Computed values

Calculations on ZrIr2Pt (P4/mmm) with DFT (LDA) yield an average volume per atom of 15.1 A^3/atom.